Computed values

An ordered monolayer of the carboxylic acid C7HF5O2 (R-COOH → RCOO* + H*, R = pentafluorophenyl, H* on a surface anion) on clean AlN(10-10) (Γ = 3.24 molecules nm⁻², 2/cell) was studied in rev-vdW-DF2 (remark: this kind of calculation missed its lab check; such changes were mostly too negative), where its ΔWF upon coating (vacuum-level offset, band bending not included) equals -0.75 eV.
Within rev-vdW-DF2, an ordered monolayer of the carboxylic acid C13H26O2 (R-COOH → RCOO* + H*, R = dodecyl, H* on a surface anion) on clean monoclinic ZrO2(001) (Γ = 2.48 molecules nm⁻², 2/cell) (remark: this kind of calculation missed its lab check; such changes were mostly too negative; the surface may rebuild to a lower form; includes a rearrangement of the surface) is found to have a ΔWF upon coating (vacuum-level offset, band bending not included) of -1.23 eV.
Within BEEF-vdW on rev-vdW-DF2 geometries, an ordered monolayer of the phosphonic acid C11H25O3P (R-PO(OH)2 → RPO3H* + ½ H2, R = undecyl) on (111) face of bare platinum (Γ = 5 molecules nm⁻², 1/cell) (remark: this kind of calculation missed its lab check; such changes were mostly too negative; includes a rearrangement of the surface) is found to have a ΔWF upon coating of -2.07 eV.
An ordered monolayer of the thiol C7H8S (R-SH → RS* + ½ H2, R = benzyl) on (110) face of bare molybdenum (Γ = 4.09 molecules nm⁻², 2/cell) was studied in rev-vdW-DF2 (remark: this kind of calculation missed its lab check; such changes were mostly too negative), where its ΔWF upon coating equals -1.47 eV.
An ordered monolayer of the phosphonic acid C12H24F3O3P (R-PO(OH)2 → RPO3H* + ½ H2, R = 12,12,12-trifluorododecyl) on clean NiAl(110) (Γ = 4.33 molecules nm⁻², 1/cell) was studied in rev-vdW-DF2 (remark: this kind of calculation missed its lab check; such changes were mostly too negative), where its ΔWF upon coating equals -0.19 eV.
An ordered monolayer of the phosphonic acid C2H7O3P (R-PO(OH)2 → RPO3H* + ½ H2, R = ethyl) on bare Rh(111) (3.22 molecules per nm², 1 per cell) was studied in rev-vdW-DF2 (remark: this kind of calculation missed its lab check; such changes were mostly too negative), where its ΔWF upon coating equals -1.48 eV.
An ordered monolayer of the phosphonic acid C10H6F17O3P (R-PO(OH)2 → RPO3H* + ½ H2, R = 1H,1H,2H,2H-perfluorodecyl) on (111) face of bare palladium (Γ = 3.81 molecules nm⁻², 1/cell) was studied in rev-vdW-DF2 (remark: this kind of calculation missed its lab check; r2SCAN+rVV10's magnetism here may be an artefact; such changes were mostly too negative), where its ΔWF upon coating equals 0.72 eV.
Within rev-vdW-DF2, an ordered monolayer of the thiol C6H5F9S (R-SH → RS* + ½ H2, R = 1H,1H,2H,2H-perfluorohexyl) on (0001) face of bare ruthenium (Γ = 2.27 molecules nm⁻², 1/cell) (remark: this kind of calculation missed its lab check; such changes were mostly too negative) is found to have a ΔWF upon coating of -1.11 eV.
An ordered monolayer of the thiol C11H22S (R-SH → RS* + ½ H2, R = undec-10-enyl) on (111) face of bare nickel (Γ = 4.81 molecules nm⁻², 1/cell) was studied in BEEF-vdW on rev-vdW-DF2 geometries (remark: this kind of calculation missed its lab check; such changes were mostly too negative), where its ΔWF upon coating equals -1.58 eV.
An ordered monolayer of the thiol C11H22S (R-SH → RS* + ½ H2, R = undec-10-enyl) on clean RuAl(110) (Γ = 5.32 molecules nm⁻², 2/cell) was studied in r²SCAN+rVV10 on rev-vdW-DF2 geometries (remark: this kind of calculation missed its lab check; r2SCAN+rVV10's magnetism here may be an artefact; such changes were mostly too negative), where its ΔWF upon coating equals -1.08 eV.